| compound | symmetry | system | functional | remark | result |
|---|---|---|---|---|---|
| rock salt CaO | - | Ni in an interstitial position | r²SCAN, against HSE06's band edges | - | defect's donor level, below the conduction-band bottom 1.50 eV; defect's deepest level, from the nearer band edge 2.09 eV |
| orthorhombic Mg4TeSe3 | Pmn2_1, orthorhombic | - | r2SCAN meta-GGA | - | formation energy -1.36 eV/atom |
| 6H-BaFeO3 | - | - | a learned potential, on slabs that it relaxed and DFT didn't | - | mean surface energy of the equilibrium shape, from slabs that a learned potential relaxed and DFT didn't 1.09 J/m²; share of the equilibrium shape on its main form of face, from slabs that a learned potential relaxed and DFT didn't 42 %; flatness of the equilibrium shape, from slabs that a learned potential relaxed and DFT didn't 1; elongation of the equilibrium shape, from slabs that a learned potential relaxed and DFT didn't 1.1; sphericity of the equilibrium shape, from slabs that a learned potential relaxed and DFT didn't 0.96 |
| B6As | R-3m | - | G0W0 from r²SCAN (with r²SCAN's spin-orbit coupling added) | - | calculated least direct gap by G0W0 with spin-orbit coupling 3.77 eV; calculated excess of the least direct gap over the band gap by G0W0 with spin-orbit coupling 0.20 eV |
| trigonal Gd2NCl2 | P-3m1, trigonal | - | r²SCAN+rVV10 | - | shear modulus 25 GPa; Young's modulus 63 GPa |
| tetragonal Cd4ZnTe5(001) surface | I-4m2, tetragonal | - | r²SCAN+rVV10 | - | surface energy 0.45 J/m2 |
| inverse spinel Zn2SnO4 | Imma, orthorhombic | start: r²SCAN | G0W0 from r²SCAN | - | least direct gap by G0W0 from r2SCAN 3.30 eV; excess of the least direct gap over the band gap by G0W0 from r2SCAN 0.04 eV |
| monoclinic In2Ga4O9(100) surface | C2/m, monoclinic | - | r2SCAN meta-GGA | - | ionization energy 6.96 eV |
| monoclinic MnSbS3(001) surface | C2/m, monoclinic | - | r²SCAN+rVV10 | - | surface energy 0.16 J/m2 |
| triclinic Ag8Ga7BSe8S8(2-10) surface | P1, triclinic | - | r2SCAN meta-GGA | - | surface energy 0.37 J/m2 |
| hexagonal NdPdZn(11-21) surface | P-62m, hexagonal | - | r2SCAN meta-GGA | - | adsorption energy of whole H2S in r2SCAN -0.65 eV |
| Sr3Fe3SbSi2O14 | P321 | - | HSE06 hybrid DFT | - | calculated band gap 4.08 eV |
| hexagonal Rh2Ge3(20-21) surface | P6_3/mmc, hexagonal | - | r2SCAN meta-GGA | - | surface energy 1.17 J/m2 |
| orthorhombic Pd6Ag5Ga(001) surface | Immm, orthorhombic | - | r2SCAN meta-GGA | - | work function 4.66 eV |
| triclinic In15TcSe16S8 | P1, triclinic | - | r²SCAN+rVV10 | the magnetic order is undecided | net magnetic moment 0.10 μB/atom |
| triclinic SrCaYBiO6 | P-1, triclinic | - | HSE06 hybrid DFT | - | calculated band gap 3.82 eV |
| monoclinic In15VSe16S8 | Cm, monoclinic | - | r²SCAN+rVV10 | - | shear modulus 7 GPa; Young's modulus 20 GPa |
| orthorhombic Sr2PdSn6(203) surface | Cmce, orthorhombic | - | GGA-PBEsol | - | surface energy 0.77 J/m2 |
| orthorhombic Ba3CrO6(110) surface | Cmc2_1, orthorhombic | - | band alignment (HSE06, as a correction to r²SCAN) | - | barrier for electrons from InP by HSE06 1.78 eV; barrier for holes from InP by HSE06 -1.28 eV; limiting barrier from InP by HSE06 at the most stable face -1.28 eV |
| zinc blende BeTe | - | substitutional Li on the Be site | a hydrogen-like model (on r²SCAN's band mass) | a hydrogen-like estimate | defect's deepest level, from the nearer band edge 0.13 eV; defect's acceptor level, above the valence-band top 0.13 eV |
| monoclinic Zn15AuO12S4 | Cm, monoclinic | - | r2SCAN meta-GGA | the magnetic order is undecided | net magnetic moment 0.03 μB/atom |
| BaIr2In9 | P6/mmm | - | r²SCAN+rVV10 | - | net magnetic moment 0.00 μB/atom |
| L12 ZrAl3 | Pm-3m, cubic | - | r2SCAN meta-GGA | - | elongation of the equilibrium shape 1; flatness of the equilibrium shape 1; share of the equilibrium shape on its main form of face 94 %; mean surface energy of the equilibrium shape 1.126 J/m²; formation energy of a 5 nm particle -0.337 eV per atom; sphericity of the equilibrium shape 0.87 |
| cubic La3Al(100) surface | Pm-3m, cubic | - | r2SCAN meta-GGA | - | surface energy 0.83 J/m2 |